DFT results

HSE06 run on Ba₅Sb₄ (space group Cmce), (001)-oriented surface, 18.0 Å slab finished: EA = 1.6 eV
HSE06 run on Sr₂ZrAlO₆ (space group Fm-3m) finished: electronic density of states near the Fermi level (within about 0.4 eV) = 0.365 states/eV per atom
LDA run on LaNi2Al3 (space group P6/mmm), neutral Ni vacancy, 54-atom cell, from the pure elements (remark: doubtful: it includes the strain energy of another functional's geometry) finished: defect formation enthalpy ΔHf = 1.3 eV
r2SCAN+SOC run on La₄NP₂Bi (space group Cmcm) finished: electronic density of states near the Fermi level (within about 0.4 eV) = 0.199 states/eV per atom